Computed values

crystal	space group	system	theory	remark	result
Sr₂AuAl	R3m, no. 160	-	r2SCAN+SOC	-	density of states within about 0.4 eV of the Fermi level 0.773 states/eV per atom
NbW3Si8	P4/mmm	neutral W vacancy (site 2 of 2), 48-atom cell	HSE	-	density of states within about 0.4 eV of the Fermi level 0.177 states/eV per atom
RhTeS2	R-3m	(11-20) surface, 5.3 Å film	r2SCAN+D3(BJ)-ATM+SOC	-	density of states within about 0.2 eV of the Fermi level 0.549 states/eV per atom
ordered CdS₀.₂₅Te₀.₇₅	Pmm2, no. 25	Sb_Cd (next to 4 Te), 1 of 16 replaced	r²SCAN	doubtful: the moment doesn't fit the electron count, so bands are partly filled on this k-mesh	net spin moment of the cell 0.750 μB; largest spin moment on one atom 0.282 μB
ordered Mg₀.₅Zn₀.₅Ag	P4/mmm, no. 123	-	HSEsol+SOC	-	theoretical band gap 0.0 eV
Ti5MoMn6	-	(001) film, about 12 Å thick ({110} on the underlying cubic axes)	GGA-PBEsol	-	density of states within about 0.2 eV of the Fermi level 1.059 states/eV per atom; spin polarisation near the Fermi level -20.90 %; largest spin moment on one atom 1.669 μB
In3BiTe2	I4/mmm	Sn substituting for In (next to 4 Bi and 2 Te), 1 in 15	r²SCAN	-	density of states within about 0.4 eV of the Fermi level 0.346 states/eV per atom
BaSnO3	R-3	neutral Ba vacancy, 40-atom cell, from the pure elements	HSE	doubtful: it includes the strain energy of another functional's geometry	defect formation energy 8.6 eV